We ran DFT (PBE) on KBaTa2O6 [#225] and found that its B_0 is 184 GPa.